DFT results

Compound; Symmetry; Case; measured; Functional; Result
Hg4Te2SeS; I-4; -; -; r2SCAN+rVV10; "density ρ 7.88 g/cm3; decomposition energy ΔEd (compound minus competing phases) 27 meV atom⁻¹; E_coh 1.90 eV/atom; DOS at EF 0.01 per eV per atom"
Ta4Ti3Ba2O18; P21/c; -; -; r²SCAN; "density ρ 6.92 g/cm3; decomposition energy ΔEd (compound minus competing phases) 1 meV atom⁻¹; E_coh 7.04 eV/atom"
Sr2F5; Ibam; -; -; r2SCAN+rVV10; "density ρ 4.66 g/cm3; decomposition energy ΔEd (compound minus competing phases) 17 meV atom⁻¹; E_coh 4.86 eV/atom; DOS at EF 0.10 per eV per atom"
Zr12C8N4P; P3m1; nonmagnetic calculation; -; r²SCAN; "density ρ 6.40 g/cm3; E_coh 7.19 eV/atom; DOS at EF 0.184 per eV per atom"
CrLuB4; Cmmm; nonmagnetic calculation; -; r2SCAN+rVV10; "density ρ 8.09 g/cm3; E_coh 6.30 eV/atom; DOS at EF 0.06 per eV per atom"
TaSiAs; P4/nmm; -; -; r2SCAN+rVV10; "density ρ 9.84 g/cm3; decomposition energy ΔEd (compound minus competing phases) -50 meV atom⁻¹; E_coh 5.98 eV/atom; DOS at EF 0.24 per eV per atom"
Sr2CN2Cl2; C2/m; -; -; r2SCAN+rVV10; "density ρ 3.26 g/cm3; decomposition energy ΔEd (compound minus competing phases) -38 meV atom⁻¹; E_coh 5.28 eV/atom"
Ga3IrSr; I4mm; -; -; r²SCAN; "density ρ 7.99 g/cm3; decomposition energy ΔEd (compound minus competing phases) 44 meV atom⁻¹; E_coh 4.05 eV/atom; DOS at EF 0.47 per eV per atom"
Ba4YbSn11O16; Pm; no spin; -; r2SCANh; density ρ 6.09 g/cm3
Sn4Co; Ccce; -; -; r²SCAN; "density ρ 7.92 g/cm3; decomposition energy ΔEd (compound minus competing phases) 87 meV atom⁻¹; E_coh 3.47 eV/atom; DOS at EF 0.38 per eV per atom"
La12Y11ScO48; Cm; -; -; r²SCAN; "density ρ 5.68 g/cm3; decomposition energy ΔEd (compound minus competing phases) 42 meV atom⁻¹; E_coh 6.38 eV/atom"
Be2Ta; Fd-3m; -; density = 9.577 g/cm³ (X-ray density); r²SCAN; "density ρ 9.59 g/cm3; decomposition energy ΔEd (compound minus competing phases) 31 meV atom⁻¹; E_coh 5.40 eV/atom; DOS at EF 0.41 per eV per atom"
orthorhombic MnSmO3; -; -; -; r²SCAN; "density ρ 7.19 g/cm3; decomposition energy ΔEd (compound minus competing phases) -53 meV atom⁻¹"
AuF; Fm-3m; -; -; r²SCAN; "density ρ 11.61 g/cm3; E_coh 2.40 eV/atom; DOS at EF 0.842 per eV per atom"
Sn3Ag5Ba2; P4mm; -; -; r2SCAN+rVV10; "density ρ 7.42 g/cm3; decomposition energy ΔEd (compound minus competing phases) 45 meV atom⁻¹; E_coh 3.43 eV/atom; DOS at EF 0.26 per eV per atom"
In4Ti2N; P-3m1; nonmagnetic calculation; -; r²SCAN; "density ρ 7.00 g/cm3; E_coh 4.01 eV/atom; DOS at EF 0.473 per eV per atom"
SrHfO3; Pnma; -; density = 7.6 g/cm³ (orthorhombic perovskite); r²SCAN; "density ρ 7.64 g/cm3; decomposition energy ΔEd (compound minus competing phases) -49 meV atom⁻¹; E_coh 6.99 eV/atom"
Ca3Cu12CdSn16O48; Fm-3; -; -; HSE; "density ρ 6.78 g/cm3; decomposition energy ΔEd (compound minus competing phases) 27 meV atom⁻¹"
spinel Rh2CdO4; -; -; -; GGA-PBEsol; "density ρ 7.56 g/cm3; decomposition energy ΔEd (compound minus competing phases) 3 meV atom⁻¹"
Cu3SbS4; P-43m; -; Cu3SbS4 (famatinite, I-42m): density = 4.52 g/cm³ (given as specific gravity); r²SCAN; "density ρ 4.72 g/cm3; decomposition energy ΔEd (compound minus competing phases) 18 meV atom⁻¹; E_coh 3.56 eV/atom; DOS at EF 0.21 per eV per atom"
Tl2Hg3Se4; C2/c; -; -; r2SCAN+rVV10; "density ρ 8.76 g/cm3; decomposition energy ΔEd (compound minus competing phases) -24 meV atom⁻¹; E_coh 2.29 eV/atom"
Pt15OsSe16; Fmm2; -; -; r²SCAN; "density ρ 10.50 g/cm3; decomposition energy ΔEd (compound minus competing phases) 98 meV atom⁻¹; E_coh 4.47 eV/atom"
HfIn24Si23O72; P312; nonmagnetic calculation; -; r²SCAN; "density ρ 4.85 g/cm3; E_coh 5.51 eV/atom"
Ti2MnZnO6; R3; -; -; r2SCAN+U; "density ρ 4.92 g/cm3; decomposition energy ΔEd (compound minus competing phases) 41 meV atom⁻¹"
Sn15CuTe16; R3m; -; -; r2SCAN+rVV10; "density ρ 6.40 g/cm3; decomposition energy ΔEd (compound minus competing phases) 16 meV atom⁻¹; E_coh 3.26 eV/atom; DOS at EF 0.24 per eV per atom"
Sc5AsTe5; C2/m; -; -; r2SCAN+rVV10; "density ρ 5.42 g/cm3; decomposition energy ΔEd (compound minus competing phases) 45 meV atom⁻¹; E_coh 4.76 eV/atom; DOS at EF 0.43 per eV per atom"
BaLa4Ti4O15; P3c1; -; -; r²SCAN; "density ρ 6.14 g/cm3; decomposition energy ΔEd (compound minus competing phases) 11 meV atom⁻¹; E_coh 6.89 eV/atom"
NbYSi; P4/nmm; -; -; r²SCAN; "density ρ 5.57 g/cm3; decomposition energy ΔEd (compound minus competing phases) -37 meV atom⁻¹; E_coh 5.79 eV/atom; DOS at EF 0.35 per eV per atom"
Pb8RhSn7Te16; P1; -; -; r2SCAN+rVV10; "density ρ 7.38 g/cm3; decomposition energy ΔEd (compound minus competing phases) 79 meV atom⁻¹; E_coh 3.30 eV/atom; DOS at EF 0.04 per eV per atom"
Re2WTa; Fm-3m; -; -; r²SCAN; "density ρ 19.45 g/cm3; decomposition energy ΔEd (compound minus competing phases) 46 meV atom⁻¹; E_coh 7.97 eV/atom; DOS at EF 0.52 per eV per atom"
Ni17Ca5Ge8; Amm2; -; -; r²SCAN; "density ρ 6.65 g/cm3; decomposition energy ΔEd (compound minus competing phases) -14 meV atom⁻¹; E_coh 4.43 eV/atom; DOS at EF 0.54 per eV per atom"
NbTi5Mg4O16; P1; -; -; r²SCAN; "density ρ 3.94 g/cm3; decomposition energy ΔEd (compound minus competing phases) 62 meV atom⁻¹; E_coh 6.30 eV/atom"